Simulation summary

r2SCAN run on a-Ga2O3, O atom (bonded to 3 Ga; 3.89 Å from the defect) at an O vacancy holding two H (charge +2; as one H on metal and a hydroxyl; the missing O was bonded to 3 Ga; nearest metals Ga at 1.7 Å, Ga at 2.1 Å, Ga at 2.9 Å, Ga at 3.3 Å and Ga at 3.4 Å) (remark: not checked against measurements; a learned potential made the glass; without the cell's charged background, about 0.2 eV higher per unit of positive charge; with the core hole its sign may differ) finished: initial-state O 1s binding-energy shift (relative to its element's mean in the defect-free film) = 0.22 eV, initial-state O 1s binding-energy shift (relative to the same atom without the defect) = 0.16 eV
r2SCAN run on Ga-Zn-O in the amorphous phase (Ga:Zn at. ratio 5:1), O atom (bonded to 3 Ga; 2.72 Å from the defect) at an O vacancy holding one H (charge +1; as H on metal; the missing O was bonded to 3 Ga; nearest metals Ga at 1.7 Å, Ga at 2.7 Å, Ga at 2.8 Å, Ga at 3.1 Å and Ga at 3.4 Å) (remark: not checked against measurements; a learned potential made the glass; without the cell's charged background, about 0.2 eV higher per unit of positive charge; with the core hole its sign may differ) finished: initial-state O 1s binding-energy shift (relative to its element's mean in the defect-free film) = -0.12 eV, initial-state O 1s binding-energy shift (relative to the same atom without the defect) = 0.04 eV